DFT results

Task: estimate the r2SCAN+rVV10 result for the etch step (*O)SiF3 + HBr(g) → *OH + SiBrF3(g) (HBr breaking the last Si-O back bond; once the site has reacted with 2 HF) on amorphous SiO2 with 4.1 OH per nm² (at the Si that starts bonded to F at 1.56, F at 1.57, F at 1.57 and O at 1.60 Å, whose 1.60 Å bond breaks, 1.45 nm² cell) (remark: not checked against measurements; a better way to the gas may need less; one patch of a glass that a learned potential made; one site of one small amorphous model; the surface is metastable, as it has a lower form).
Answer: desorption energy E_des of the volatile product 0.43 eV

Q: What does HSE06 on r2SCAN geometries give for an O atom (bonded to 3 In and 1 Zn at 1.98 to 2.27 Å) in amorphous In-Ga-Zn oxide (In:Ga:Zn = 1:2:1) (defect-free, quenched sample 1) (remark: such values missed their lab check; a learned potential made the glass)?
A: The C_Q(¹⁷O) is -1.51 MHz.